Calculated properties

| Formula | Symmetry | Method | Calculated band gap [eV] |
|---|---|---|---|
| Bi2BeCs4 | R-3m | DD-RSH-CAM | 1.65 |